Calculated properties

* hydroxylated (101) face of α-cristobalite (SiO<sub>2</sub>) bearing 4.9 Q³ silanols per nm², etch step (*O)2GeF2 + HF(g) + H2O(g) → (*O)GeF3 + *OH + H2O(g) (HF breaking the Ge-O back bond, with H2O as the proton's relay; once the site has reacted with 1 HF; Ge in place of the reacting Si atom), 1.63 nm² cell: r²SCAN+rVV10 ΔE<sub>ZPE</sub> (coadsorption of both molecules, before reaction) 0.18 eV, zero-point energy correction to the reaction energy from separated reactants to separated products 0.09 eV
* β-Si<sub>3</sub>N<sub>4</sub>(0001) slab capped with 6.0 NH<sub>2</sub>/nm² and 6.0 NH/nm², etch step (*N)SnF3 + HF(g) + H2O(g) → *NH + H2O(g) + SnF4(g) (HF breaking the last Sn-N back bond, with H2O as the proton's relay; once the site has reacted with 2 HF; Sn in place of the reacting Si atom; the site also has a dative bond to *NH; the site also has a dative bond to *NH2), 1.50 nm² cell: r²SCAN+rVV10 (remark: a proton is already shared or passed in the adsorbed state) ΔE<sub>ZPE</sub> (coadsorption of both molecules, before reaction) 0.15 eV
* GaN(10-10) with all outermost Ga and N atoms singly capped by F and H respectively, etch step *GaF + *NH + HF(g) + H2O(g) → *GaF-F + *NH-H + H2O(g) (HF splitting its H-F bond over GaF and NH, with H2O as the proton's relay), 0.99 nm² cell: r²SCAN+rVV10 ΔE<sub>ZPE</sub> (coadsorption of both molecules, before reaction) 0.18 eV, zero-point energy correction to the reaction energy from separated reactants to separated products 0.12 eV